Simulation summary

When an extra Rh atom in amorphous ZrO2 (charge -1, Fermi level at mid-gap, mean over cells' lowest sites) is calculated with r²SCAN+rVV10 on r²SCAN geometries (remark: not checked against measurements; a learned potential made the glass), the solution energy (against bulk Rh) is 2.97 eV and the solution energy (against a free Rh atom) is -2.81 eV.
When I-precovered Mo(110) (5.3 I per nm²) with adsorbed N2H4 (slab area 1.12 × 10⁻¹⁴ cm² per cell) is calculated with rev-vdW-DF2, the net Bader charge on the adsorbate is 0.06 e, the work function change on adsorption is -0.22 eV and the highest harmonic wavenumber of the adsorbate is 3340 cm-1.
When a vanadium-for-Ce substitution in ceria (CeO2) is calculated with HSE06 (remark: a further charge may be stable; this method missed its lab check), the highest stable charge is 2 e and the lowest stable charge is -1 e.
When the 12 Zn atoms in amorphous oxide of In and Zn in the atomic ratio 5:1 (undefected host, quenched structure no. 5) is calculated with LAK on r²SCAN geometries (remark: such values missed their lab check; a learned potential made the glass), the mean size of the quadrupole coupling C_Q of ⁶⁷Zn (over all) is 19.8 MHz, the mean size of the quadrupole coupling C_Q of ⁶⁷Zn (over the 9 bonded to 4 O) is 21.3 MHz and the mean size of the quadrupole coupling C_Q of ⁶⁷Zn (over the 3 bonded to 5 O) is 15.4 MHz.
When Ga on Sb's site next to Te on Sb's site in zinc-blende GaSb (F-43m) (charge -1, atom: Ga with 4 Ga at 2.42 to 2.43 Å, part of the defect) is calculated with HSE06 ΔSCF on r²SCAN geometries (remark: such values missed their lab check, which had only other elements; one k-point can split like atoms by about 0.3 eV), the core-level Ga 2p binding-energy shift (relative to the perfect crystal) is -1.50 eV.
When the band of the twist of BH2 bonded to two Si (one mode per cell) at the reacting site after the step BH3(g) → BH2* + H* (at neighbouring atoms of two dimers in one row (bare Si and bare Si)) on (001) face of silicon (2×1 structure, rest of the surface covered with H) (computational cell 2.4 nm² in area) is calculated with rev-vdW-DF2 (remark: not checked against measurements; the product may have lower forms), the infrared intensity (per cell, field normal to the surface) is 0.0 km/mol.
When S at a vacancy trap on the V sublattice of VSi2 (P6222) (S coordinated by 6 Si and 1 V, vacancy formation energy included, S referenced to S2 gas and removed V to elemental V) is calculated with r²SCAN (remark: not checked against measurements), the solution energy (without zero-point energy) is 4.48 eV and the solution energy (with zero-point energy) is 4.51 eV.
When Al(CH3CH(CH2)CH3)2Cl* decomposition to Al(CH3CH(CH2)CH3)2* + Cl* on the Al termination of Ni2Al3(10-11) is calculated with RPBE//rev-vdW-DF2, the activation barrier from the adsorbed reactant is 0.16 eV and the energy of the transition state relative to the gas-phase reactant is -0.33 eV.
When the reaction Al-O + HCl → Al-Cl + H-O of one molecule with one Al-O bond in a-Al3O3N (O bound to 3 Al is displaced from Al with 3 O and 1 N ligands, at a single representative 1.72 Å bond forming Al–O–Al angles of 109° and 144°) is calculated with r²SCAN+rVV10 (remark: this method missed its lab check on reaction energies; a learned potential made the glass; other bonds change too; the search is unsure in glasses with a metal; the molecule falls apart with no barrier; the attacked bond doesn't fully break), the free energy of reaction (each gas at 1 bar, 25 °C) is 3.34 eV, the free energy of reaction (each gas at 1 bar, 400 °C) is 3.96 eV and the free energy of reaction (each gas at 1 bar, 900 °C) is 4.77 eV.
We ran HSE06 on Mg on Hf's site next to a vacancy of O in HfO2 (Pca21) (charge +1, spin 1/2, on the O site with 3 Hf at a mean 2.10 Å, about C1 symmetry, nucleus: Mg with 6 O at 2.05 to 2.27 Å, part of the defect, 2.24 Å from the atom with the most spin) (remark: this charge is never the stable one; the electron may be partly the host's own; the isotropic part lacks core polarization) and found that its principal ²⁵Mg hyperfine value (smallest in size) is 1.03 MHz, its principal ²⁵Mg hyperfine value (middle in size) is 1.82 MHz and its principal ²⁵Mg hyperfine value (largest in size) is 1.87 MHz.
When the reaction O-H* + Ti(OtBu)4 → O-Ti(OtBu)3* + tBuOH (first ligand exchange) on α-cristobalite SiO2(101) with a single-silanol surface concentration of 4.9 × 10¹⁴ cm⁻² (simulation box cross-sectional area: 1.63 nm2) is calculated with r²SCAN+rVV10, the highest occupied level of the slab (before the step, relative to vacuum) is -8.31 eV, the lowest unoccupied level of the slab (before the step, relative to vacuum) is -1.60 eV and the change in the cell's outward dipole (at the transition state, from the surface before the step) is 1.00 e Å.
When Al interstitial at the C-core 90° Shockley partial dislocation in SiC (F-43m) (Burgers vector 1/6⟨112⟩, line along ⟨110⟩, glide plane (111), core structure: glide set, with the double-period reconstruction, one defect per 12.3 Å of line) is calculated with HSE06 on r²SCAN geometries (remark: the same calculation in r2SCAN missed its lab check in Si), the binding energy to the dislocation (positive if they attract, Fermi level at mid-gap, charge +1 at the core and +3 in the bulk) is 2.44 eV and the binding energy to the dislocation (positive if they attract, charge +3) is 1.71 eV.
When the reaction HCOOH* → HCO* + OH* on Ir(111) precovered with 1.9 (MeCp) per nm² (slab area 1.61 × 10⁻¹⁴ cm² per cell) is calculated with harmonic transition-state theory on RPBE//rev-vdW-DF2 (remark: any barrier to entering the layer is left out), the log10 of the reaction probability per collision from the gas (300 °C, if the layer doesn't block it) is -12.5.
When (Ba,Ta)-codoped Hf0.5Zr0.5O2 in the non-polar Pbcn phase, with Ba on 3.12% and Ta on 6.25% of cation sites (cell and ions relaxed to zero stress, single Zr15Hf14Ta2BaO64 SQS cell) is calculated with HSE06 on r²SCAN+rVV10 geometries (remark: not checked against measurements), the highest filled level relative to the polar Pca21 phase's (aligned at the anions) is -0.36 eV and the lowest empty level relative to the polar Pca21 phase's (aligned at the anions) is 0.28 eV.
When F on O's site next to La on Hf's site in HfZrO4 (Pc) (polar orthorhombic phase, Hf and Zr in alternate (001) planes, charge -1, spin 1/2, on the O site with 1 Hf and 2 Zr at a mean 2.11 Å, about C1 symmetry, nucleus: Zr with 6 O at 2.10 to 2.40 Å and 1 F at 2.16 Å, with the most spin) is calculated with r²SCAN on HSE06 geometries (remark: hardly checked against measurements for such a metal; the orbital term is left out, and may be large; the isotropic part lacks core polarization; in a test radical the isotropic part was over 25% off the all-electron value), the axial ⁹¹Zr hyperfine coupling b (A∥ = a + 2b) is -11.5 MHz.
When Ru_6 on a bare (110)-oriented rutile TiO2 substrate (lowest total energy among the structures sampled, no cluster-surface reaction) is calculated with rev-vdW-DF2 (remark: the same calculation in r2SCAN+rVV10 missed its lab check; the intact adatom is only metastable; depends on the slab's thickness), the binding energy per atom against isolated adatoms (positive if bound) is 1.92 eV and the energy to detach one atom as an isolated adatom is 3.18 eV.
We ran r²SCAN molecular dynamics on the recoil ejection of Cl from the surface of initially bare cubic TaN(100), then modified (N replaced by 3 Cl: 1.3 per nm²) (PKA: outermost Cl with 1 Cl–Ta bond to the surface, E_PKA = 4.697 eV, direction: outward normal, cell: 0.77 nm², temperature: 0 K, one trajectory) (remark: the fragment may still share charge with the slab where its flight was stopped) and found that its magnetic moment within the Cl's atomic spheres (at 10.39 fs) is 0.00 μB, its magnetic moment within the Cl's atomic spheres (at 23.03 fs) is 0.01 μB, its magnetic moment within the Cl's atomic spheres (at 38.27 fs) is 0.05 μB, its magnetic moment within the Cl's atomic spheres (at 55.11 fs) is 0.22 μB and its magnetic moment within the Cl's atomic spheres (at 71.95 fs) is 0.31 μB.
When the monoanion [TeF4(OH)]⁻ in water solution (distorted square-pyramidal geometry, singlet state) is calculated with ωB97M-V/SMD//B3LYP-D4 with no outer waters, the HOMO energy is -10.406 eV, the LUMO energy (may be a diffuse state) is 0.694 eV, the continuum solvation energy is -244.1 kJ/mol and the dipole moment (about the center of mass) is 3.05 D.
When an unsupported (100) film with a thickness of 1.75 nm, made of CoSi (P213) (32 atomic layers, Co/Si termination on both surfaces, each cut 0.87 Å above the next Co/Si layer, ordered O adlayer on the top surface at 5.2 atoms/nm², T = 300 K, transport along the lower-conductance in-plane <100> direction) is calculated with r²SCAN (remark: not checked against measurements; magnetic here, unlike the bulk, perhaps spuriously), the ballistic conductance per width is 2.85 G₀/nm, the ballistic conductance per cross-sectional area is 0.126 ×10¹⁵ S/m², the ratio to the bulk's ballistic conductance per area is 1.92, the ratio to the bulk's conductivity (at the same constant relaxation time) is 1.68 and the share of the ballistic conductance in the majority spin channel is 45 %.
We ran r²SCAN on an unsupported (111) film with a thickness of 2.96 nm, made of Ta (Im-3m) (31-layer slab) (remark: magnetic here, unlike the bulk, perhaps spuriously; functionals differ widely on its moments) and found that its density of states at the Fermi level is 1.09 states/(eV atom).
We ran r²SCAN on an O atom (bonded to 1 In, 1 Ga and 1 Zn; 2.98 Å from the defect) at an O vacancy with one H 2.7 Å away (charge -1; as H on metal; the missing O was bonded to 2 In and 2 Zn; the metals nearest to the vacant site are In at 1.7 Å, Zn at 1.9 Å, In at 2.0 Å, Zn at 2.7 Å and Ga at 3.6 Å) in amorphous In-Ga-Zn oxide (In:Ga:Zn = 5:1:6) (remark: not checked against measurements; a learned potential made the glass; it may ionize in a larger cell; metals trap two of the electrons, and in HSE06 such forms are almost never as stable as charge +1; without the cell's charged background, about 0.2 eV higher per unit of positive charge; with the core hole its sign may differ) and found that its initial-state O 1s binding-energy shift (relative to its element's mean in the defect-free film) is 0.51 eV and its initial-state O 1s binding-energy shift (relative to the same atom without the defect) is 0.25 eV.
We ran r²SCAN on Li on Al's site in Al (Fm-3m) (remark: not checked against measurements) and found that its solution energy (against bulk Li) is -0.25 eV.
When Sr/Zr co-doped zinc-blende GaN (12.5% Sr and 12.5% Zr, as fractions of cation sites) (cell and ions relaxed to zero stress, single Ga36Sr6Zr6N48 SQS cell) is calculated with r²SCAN+rVV10, the effective coordination number of N is 3.6 and the mean bond length of N is 1.984 Å.
We ran r²SCAN on a Zn atom (bonded to 4 O; to 5 O without the defect; 2.37 Å from the defect) at an O vacancy (charge +2; the missing O was bonded to 2 Ga and 2 Zn; nearest metals Ga at 2.2 Å, Zn at 2.4 Å, Ga at 2.4 Å, Zn at 2.7 Å and Zn at 2.8 Å) in amorphous oxide of Ga and Zn in the atomic ratio 2:1 (remark: such values missed their lab check; a learned potential made the glass) and found that its quadrupole coupling C_Q of ⁶⁷Zn is -30.0 MHz and its field-gradient asymmetry η is 0.32.
We ran r²SCAN+rVV10 on a C atom (in C4H13N2OSn; bonded to 3 H and N; one of 4 alike) of the adsorbed product of the step O-Sn(NMe2)3* + H2O → O-Sn(NMe2)2(OH)* + HNMe2 (earlier: Sn(NMe2)4 binds at O-H and loses NMe2 as HNMe2) on hydroxylated wurtzite ZnO(0001) with a bridging OH density of 5.6 × 10¹⁴ cm⁻² (at a coverage of 0.92/nm²) (remark: the slab has an unscreened polarization field; the product may have lower forms) and found that its shortest bond length C-H is 1.09 Å, its longest bond length C-H is 1.10 Å, its bond length C-N is 1.45 Å and its height above the adsorbate-free surface's top heavy atom is 3.8 Å.
When the (N_O + Ge_Al) complex in alpha-Al2O3 (R-3c) (lowest formation energy configuration for each q) is calculated with HSE06 (remark: the pair may not be bound; its two charges lie on unlike sites or axes; not checked against measurements), the transition level above valence band (0/-2) is 6.46 eV, the pressure coefficient of the transition level's height above the valence band (0/-2) is 41 meV/GPa and the pressure coefficient of the transition level's depth below the conduction band (0/-2) is 11 meV/GPa.
When S migration by the vacancy mechanism in zinc-blende GaAs (F-43m) (path: the lowest for long-range travel, on As's site, paired with a vacancy of As, charge -2) is calculated with PBEsol, the migration barrier is 2.40 eV.
We ran optB86b-vdW on r²SCAN geometries on Bi impurity in Cu (Fm-3m) (remark: the same calculation in r2SCAN missed its lab check on differences between solutes) and found that its equilibrium activation energy of diffusion by vacancies, from its most stable site is 1.39 eV.
When an In atom (neighbours O at 2.16, 2.17, 2.22, 2.22, 2.26 and 2.28 Å; nearest metal Ga at 3.10 Å; 5.88 Å from the defect) at an O vacancy holding one H (charge 0; as H on metal; the missing O was bonded to 4 In; nearest metals In at 2.0 Å, In at 2.3 Å, In at 2.4 Å, Ga at 3.4 Å and Ga at 3.6 Å) in amorphous In-Ga oxide (In:Ga = 1:2) is calculated with HSE06 on r²SCAN geometries (remark: not checked against measurements; a learned potential made the glass; it may ionize in a larger cell; this method's Ga and In couplings were 30 to 70% too small in two measured radicals; the isotropic part lacks core polarization; this form is never the stable one in HSE06), the isotropic ¹¹⁵In hyperfine coupling is 228 MHz, the principal ¹¹⁵In hyperfine value (smallest in size) is 227 MHz, the principal ¹¹⁵In hyperfine value (middle in size) is 227 MHz and the principal ¹¹⁵In hyperfine value (largest in size) is 229 MHz.
We ran LAK on r²SCAN geometries on a Zn atom (bonded to 4 O; 3.31 Å from the defect) at an O vacancy with one H 2.1 Å away (charge -1; as H on metal; the missing O was bonded to 1 Ga and 3 Zn; the metals nearest to the vacant site are Ga at 1.5 Å, Zn at 1.7 Å, Zn at 1.8 Å, Zn at 2.0 Å and Zn at 3.3 Å) in amorphous In-Ga-Zn oxide (In:Ga:Zn = 1:1:2) (remark: such values missed their lab check; a learned potential made the glass; it may ionize in a larger cell; metals trap two of the electrons, and in HSE06 such forms are almost never as stable as charge +1) and found that its quadrupole coupling C_Q of ⁶⁷Zn is -20.7 MHz.
We ran r²SCAN on a regular Ge-Ge bond with added NH near the interface of nitrided GeO2 on Ge(001) (in the germanium, 1.1 Å away from interface 2) (remark: one site in one model; one charge is only metastable; a lower structure may be missing; the defect moves or rebonds away from this site; a nearby site is lower; a lower state of another sort isn't counted; the same calculation in HSE06 missed its lab check) and found that its transition level above valence band of Ge (+1/0) is -1.06 eV.
We ran r²SCAN+rVV10 on polar orthorhombic (Pca21) ZrO2 with Sc on 12.5% of the cation sites and compensating vacancies on 3.12% of the O sites ((001) film at 0% biaxial strain, one quasi-random Zr28Sc4O62 cell, uniform polarization reversal through the tetragonal structure) and found that its mean travel of the anions relative to the cations is 0.442 Å and its effective charge of an anion over its travel is -1.98 e.